non-crystalline In–Ga–Zn oxide with [In]:[Ga]:[Zn] = 4:1:1, In atom (bonded to 6 O; 3.60 Å from the defect) at an O vacancy (charge +2; the missing O was bonded to 3 In and 1 Ga; nearest metals Ga at 2.3 Å, In at 2.6 Å, In at 2.6 Å, In at 2.6 Å and Zn at 2.7 Å) by HSE06 on r²SCAN geometries (remark: such values missed their lab check, which had only other elements; a learned potential made the glass; the sign means little, as η is near 1) → ¹¹⁵In NQCC (C_Q) -269 MHz